Calculated properties

Task: estimate the transition-state theory on optB88-vdW//r2SCAN+rVV10 result for the reaction HfCl4 → HfCl3* + Cl* at a full inhibitor layer of 1-octanethiol (bound by OctSH → C8H17S* + ½ H2; 5.7 per nm²), less one molecule per cell, on bare Ru(0001) surface (surface cell area 1.57 nm², p = 10 Pa) (remark: not checked against measurements; from a constrained structure, not a true saddle; the reference layer relaxed to a lower form; the top may be a constrained point on the way into the layer; with estimated vibrations).
Answer: Arrhenius parameter E<sub>a</sub> for the rate constant from the adsorbed state at 250 °C 1.45 eV, log10 of the forward rate constant from the adsorbed state (s⁻¹) at 250 °C -1.9, common logarithm of the rate coefficient for the reverse process (per second) at 250 °C -6.6 and log10 of the reactive uptake coefficient at 250 °C -14.9

Task: estimate the transition-state theory on r2SCAN+rVV10 result for HfCl4 adsorbed on a full inhibitor layer of thiophene (bound by thiophene → C4H3S* + ½ H2; 4.7 per nm²), less one molecule per cell, on bare Cu(111) surface (1.48 nm² surface unit cell) (remark: not checked against measurements; the inhibitors move aside, over an unknown barrier; with estimated vibrations).
Answer: Arrhenius E<sub>des</sub> for intact molecular desorption at 250 °C 0.55 eV, log₁₀ of the Arrhenius prefactor for desorption of the intact molecule, in s⁻¹, at 250 °C 16.8, log10 of the molecular desorption rate constant in s⁻¹ at 150 °C 10.3, log10 of the molecular desorption rate constant in s⁻¹ at 250 °C 11.5 and log10 of the molecular desorption rate constant in s⁻¹ at 350 °C 12.4

Task: estimate the rev-vdW-DF2//r2SCAN+rVV10 result for the reaction CoCp(CO)2 → Co(C5H5)(CO)* + CO (CoCp(CO)2 = dicarbonyl(cyclopentadienyl)cobalt) on TiN(111), with a full layer of O in the places of the next N, and H on one O in three (0.93 nm² cell) (remark: not checked against measurements).
Answer: ΔE<sub>rxn</sub> (separated reactants → separated products) 1.21 eV

Q: What does transition-state theory on rev-vdW-DF2//r2SCAN+rVV10 give for tetrakis(dimethylamido)hafnium adsorbed on a full inhibitor layer of dichlorodimethylsilane (bound by SiMe2Cl2 → SiC2H6* + 2 Cl*; 2.0 per nm²) on bare W(110) surface (surface cell area 1.48 nm², p = 10 Pa) (remark: not checked against measurements; the inhibitors move aside, over an unknown barrier; with estimated vibrations)?
A: The log10 of the equilibrium fractional coverage of the molecular (non-dissociated) precursor state at 250 °C, ignoring its reactions is -9.9.